polar orthorhombic (Pca21) ZrO2 with Ga on 3.12% of the cation sites and V on 3.12% of the cation sites, stress-free, one quasi-random Zr30GaVO64 cell, uniform polarization reversal through the tetragonal structure
functional: r2SCAN+rVV10
remark: not checked against measurements
polarization reversal barrier: 18.6 meV per formula unit
energy difference between the reversed and initial states at fixed dopant positions: 2.8 meV per formula unit
Ps = ΔP/2 along the c axis: 46.1 μC cm⁻²

pristine tetragonal SrTiO3(001) with SrO termination, etch step CH2F2(g) → CH2F (on 1 O and 1 Sr) + F (on 2 Sr), with the surface's Ti-O and Sr-O parted (CH2F2 breaking its C-F bond), 1.21 nm² cell
functional: r2SCAN+rVV10
remark: not checked against measurements
adsorption energy before reaction (negative if bound): -0.56 eV
product energy with respect to the separated reactants: -2.37 eV

transition state of the gas-phase ligand metathesis of Co(CH2CHCH2)(CO)3 with TiCl4 yielding CoCl(CO)3 and Ti(CH2CHCH2)Cl3, triplet path, step 1 of 2
functional: ωB97X-D3(BJ)
modulus of the imaginary frequency ω‡: 51 1/cm
Hirshfeld charge of the first reactant fragment: -0.01 e
summed atomic spin populations Σρ_spin of the reactant 1 fragment: 1.99

GaP, interstitial arsenic atom (As_i), charge -1
functional: DFT-r2SCAN
nearest-neighbor As–P distance: 2.24 Å
As–P stretching force constant for the nearest P atom: 11.6 eV/Å²
nearest-neighbor As–Ga distance: 2.33 Å
As–Ga stretching force constant for the nearest Ga atom: 9.6 eV/Å²
2nd shortest As-Ga interatomic distance around As: 2.37 Å
radial As–Ga force constant kr (2nd closest neighbouring Ga atom): 8.2 eV/Å²

non-crystalline SiO2 of normal mass density from a bond-switching simulation, reaction Si-O + H2 → Si-H + H-O of one molecule with one Si-O bond, at one 1.62 Å bond picked for a low transition state, with the attacked Si bonded to 4 O, and the leaving O to 2 Si at an angle of 122° to the bond
functional: r2SCAN on r2SCAN+rVV10 geometries
remark: barely checked against measurements; the glass is a bond-switching model; probably about 0.2 eV too low, to judge by coupled cluster on molecules; the attacked bond doesn't fully break
E(TS) − E(free molecule) − E(empty glass): 1.95 eV
activation energy relative to the molecule's lowest-energy state next to the bond: 1.98 eV

porous carbon-doped oxide (SiCOH) with a methyl-to-silicon ratio of 2:3 (Si27C18O45H54 supercell), reaction Si-CH3 + CH3OH → Si-OCH3 + CH4 of one molecule with one Si-CH3 bond, lowest found in a search over such bonds
functional: r2SCAN+rVV10
remark: barely checked against measurements; the glass is a bond-switching model; probably about 0.2 eV too low, to judge by coupled cluster on molecules
E(TS) − E(free molecule) − E(empty glass): 1.47 eV

monoclinic HfO2 (space group P21/c), Sn on Hf's site next to Y on Hf's site, charge +1, spin 1, about C1 symmetry, nucleus: Hf with 7 O at 2.01 to 2.34 Å, 3.8 Å from the atom with the most spin
functional: DFT-HSE06
net spin within the atom's Voronoi cell: -0.016 electrons
atomic s spin population ρs (PAW sphere): -0.001 electrons
p-orbital spin population in the atom's PAW sphere: -0.001 electrons
Nd↑ − Nd↓ in the atom's PAW sphere: -0.016 electrons

the reaction CH2CHCH* → CHCHCH* + H* on Si/Ti-terminated C54-TiSi2(131) (axes a < b < c)
functional: optB88-vdW//rev-vdW-DF2
remark: the same calculation in rev-vdW-DF2 missed its lab check
forward activation barrier from the adsorbed reactant: 0.75 eV

P21/c monoclinic ZrO2 in which N occupies 1.56% and Cl occupies 1.56% of the anion sites, stress-free, Zr32O62NCl cell
functional: DFT (LDA)
remark: not checked against measurements
relative energy (polar Pca2_1 phase = 0): -43.6 meV per formula unit

bare (0001) face of beta-Si3N4, C atom (in C3H7O; bonded to 3 H and C; C-C 1.52 Å) of reacted iPrOH (split into C3H7O (on Si) and H (on N)), coverage 0.67 per nm²
functional: r2SCAN+rVV10
remark: the surface is metastable, as it has a lower form; other products may be lower
C–H bond length: 1.09 Å
height along the surface normal, measured from the adsorbate-free slab's topmost heavy atom: 3.5 Å

In-Ga-Zn oxide (amorphous, 2:1:1 metal atomic ratio), In atom (neighbours O at 2.12, 2.15, 2.16, 2.17, 2.32 and 2.43 Å; nearest metal Ga at 3.02 Å; 4.3 Å from the defect) at an O vacancy holding one H (charge 0; as H on metal; the missing O was bonded to 3 In and 1 Zn; nearest metals In at 2.0 Å, In at 2.1 Å, In at 2.4 Å, Zn at 2.5 Å and Zn at 3.5 Å)
functional: HSE06 on r2SCAN geometries
remark: not checked against measurements; a learned potential made the glass; it may ionize in a larger cell; this method's Ga and In couplings were 30 to 70% too small in two measured radicals; the isotropic part lacks core polarization; this form is never the stable one in HSE06
isotropic ¹¹⁵In HFCC: 130 MHz
principal ¹¹⁵In hyperfine coupling constant of least magnitude: 127 MHz
principal value of A(¹¹⁵In) with the second-largest magnitude: 129 MHz
largest-magnitude principal value of the ¹¹⁵In hyperfine tensor: 134 MHz

Sn_6 supported on the 0.5 ML (2×1) phase of O chemisorbed in the threefold hollows of Mo(110), lowest form found, unreacted with the surface
functional: r2SCAN+rVV10
remark: this method missed its lab check; a larger cell may hold a lower, longer shape; rests on an intact structure that is metastable against reacting with the surface
−E_form per atom of the adsorbed cluster, relative to isolated adatoms (positive = stable): -0.01 eV
detachment energy of one atom to an isolated adatom: 0.06 eV
mean adsorption energy per atom relative to free atoms (positive = exothermic): 3.58 eV
dissociation energy into adsorbed 4-atom and 2-atom clusters: 0.32 eV
dissociation energy into adsorbed 3-atom and 3-atom clusters: 0.14 eV